compound	symmetry	method	result
PdZnAl4	I41/amd, No. 141	DFT (r2SCAN)	interband contribution to ε_2 at 0.5 eV 61; interband contribution to ε_2 at 0.75 eV 26; interband contribution to ε_2 at 1 eV 11; interband contribution to ε_2 at 1.25 eV 6.7; interband contribution to ε_2 at 1.5 eV 6.6; interband contribution to ε_2 at 2 eV 8.9
La3Cu2	P4/mbm, No. 127	DFT (r2SCAN)	interband contribution to ε_2 at 0.5 eV 124; interband contribution to ε_2 at 0.75 eV 84; interband contribution to ε_2 at 1 eV 52; interband contribution to ε_2 at 1.25 eV 35; interband contribution to ε_2 at 1.5 eV 26; interband contribution to ε_2 at 2 eV 14
Pd5Ag7	C2/m, No. 12	DFT (r2SCAN)	interband contribution to ε_2 at 0.5 eV 41; interband contribution to ε_2 at 0.75 eV 23; interband contribution to ε_2 at 1 eV 21; interband contribution to ε_2 at 1.25 eV 20; interband contribution to ε_2 at 1.5 eV 18; interband contribution to ε_2 at 2 eV 15
GaSnSe2	I4/mcm	r2SCAN+rVV10	interband contribution to ε_2 at 0.5 eV 19; interband contribution to ε_2 at 0.75 eV 7.2; interband contribution to ε_2 at 1 eV 5.6; interband contribution to ε_2 at 1.25 eV 5.3; interband contribution to ε_2 at 1.5 eV 3.9; interband contribution to ε_2 at 2 eV 2.6
Ta4NbGeB2	I4/mcm	DFT (r2SCAN)	interband contribution to ε_2 at 0.5 eV 35; interband contribution to ε_2 at 0.75 eV 32; interband contribution to ε_2 at 1 eV 35; interband contribution to ε_2 at 1.25 eV 35; interband contribution to ε_2 at 1.5 eV 27; interband contribution to ε_2 at 2 eV 21
Mn5As	Cmmm, No. 65	DFT (r2SCAN)	interband contribution to ε_2 at 3 eV 14; interband contribution to ε_2 at 5 eV 9.3
SnVS2	R-3m	DFT (r2SCAN)	interband contribution to ε_2 at 0.5 eV 46; interband contribution to ε_2 at 0.75 eV 42; interband contribution to ε_2 at 1 eV 24; interband contribution to ε_2 at 1.25 eV 12; interband contribution to ε_2 at 1.5 eV 8.7; interband contribution to ε_2 at 2 eV 6.8
InSbSe2	R-3m, No. 166	r2SCAN+rVV10	interband contribution to ε_2 at 0.5 eV 40; interband contribution to ε_2 at 0.75 eV 39; interband contribution to ε_2 at 1 eV 41; interband contribution to ε_2 at 1.25 eV 56; interband contribution to ε_2 at 1.5 eV 55; interband contribution to ε_2 at 2 eV 35
Cu4ZnIn	F-43m, No. 216	DFT (r2SCAN)	interband contribution to ε_2 at 0.5 eV 105; interband contribution to ε_2 at 0.75 eV 19; interband contribution to ε_2 at 1 eV 6.7; interband contribution to ε_2 at 1.25 eV 4.3; interband contribution to ε_2 at 1.5 eV 13; interband contribution to ε_2 at 2 eV 15
Ca6Mg5Sn	Cmmm, No. 65	DFT (r2SCAN)	interband contribution to ε_2 at 3 eV 6.9; interband contribution to ε_2 at 5 eV 2.4
ZrTiSi2	P21/m, No. 11	DFT (r2SCAN)	interband contribution to ε_2 at 3 eV 14; interband contribution to ε_2 at 5 eV 13
SmAgPb	P63mc, No. 186	DFT (r2SCAN)	interband contribution to ε_2 at 3 eV 16; interband contribution to ε_2 at 5 eV 7.6